Calculated properties

(2×1)-reconstructed Si(100) carrying one Cl on every dimer atom, etch step (*O)2(*SiCl)SiCl + Cl(g) → (*O)(*SiCl)SiCl2 + *O• (Cl• breaking the Si-O back bond, from the Si side; O inserted in two of its back bonds), 1.18 nm² surface cell by rev-vdW-DF2//r2SCAN+rVV10 (remark: r2SCAN+rVV10 missed its lab check on barriers; a lower path may exist; any barrier to the etchant's arrival is left out; its electronic state is in doubt; other bonds change too; semilocal DFT tends to lower or remove radicals' barriers; the saddle covers only a later part of the step) => activation barrier from the start of the path 0.23 eV
hydroxylated α-cristobalite SiO2(101) (single silanols, 4.9 OH/nm²), reaction O-H* + SnMe(NMe2)3 → O-SnMe(NMe2)2* + HNMe2 (first ligand exchange), 1.63 nm² supercell by r2SCAN+rVV10 (remark: this method missed its lab check on barriers; a barrierless path may exist) => ΔE‡ relative to the adsorbed reactants 0.04 eV, barrier height measured from the separated reactants -1.31 eV, ΔE‡_rev (adsorbed products → TS) 0.72 eV, effective activation barrier E_eff (maximum height of any state above any preceding state, desorption included) 0.63 eV